{"compound": "MgHgSb2", "space_group": "P21/c", "method": "r²SCAN", "shear modulus [GPa]": 18, "tensile modulus [GPa]": 48}
{"compound": "GeSbSe", "space_group": "Pnna", "system": "temperature: 600, bands: hse06, carriers: electrons, doping: 19", "method": "r2SCAN's bands fitted to HSE06's (with spin-orbit coupling)", "electronic band gap used (HSE06 hybrid functional, spin-orbit effects included) [eV]": 1.66}
{"compound": "Cr₃Al₂Ge₄(201) surface", "space_group": "C2", "method": "r²SCAN", "surface energy σ [J/m^2]": 1.03}
{"compound": "LiV2O2F", "space_group": "P-3m1", "method": "r2SCAN+U", "mean atomic volume [A^3/atom]": 10.4}